Mg-substituted perovskite BaZrO3 (1 Mg on Ba sites per 8 formula units), stress-free, space group Amm2 by r2SCAN+rVV10 (remark: not checked against measurements) => average Ba–ligand bond length 2.895 angstrom, shortest bond distance involving barium 2.689 angstrom, ECN of Ba 10.6, maximum deviation of barium from its ideal crystallographic position 0.16 angstrom, average Mg–ligand bond length 2.142 angstrom, shortest bond distance involving magnesium 2.106 angstrom